DFT results

Within rev-vdW-DF2, the reaction RhCp(CO)2* → Rh(CO)2* + (Cp)* on Rh(111) precovered with 10.2 O per nm² (lateral cell area: 1.57 nm²) (remark: the barrier may be far too high, as the path may not begin at the reactant's lowest pose; DFT didn't follow the whole path) is found to have a Rh-C distance in the transition state (breaking bond) of 2.17 Å, a magnitude of the transition state's imaginary frequency (rigid slab) of 37 cm-1, a net Bader charge on the adsorbate in the transition state of 0.12 e and a zero-point correction to the forward barrier of -0.09 eV.